At the HISS level, interstitial O in a-InGaZnO$_{4}$ cooled at a rate of 270 K ps⁻¹ (at a site where it rests at charge 0 as a peroxide ion, with O bonded to Zn at 1.94 Å, Zn at 1.98 Å, and O bonded to Zn at 1.93 Å, In at 2.15 Å) (remark: a learned potential made the glass; not checked against measurements, and a related check on crystals missed; a single hole may be bound too weakly; one site in one model) shows an E$_{c}$ − ε(−1/0) of 1.09 eV, an E$_{c}$ − ε(−2/−1) of 1.01 eV, an ε(−1/0) − E$_{v}$ of 2.16 eV and an ε(−2/−1) − E$_{v}$ of 2.24 eV.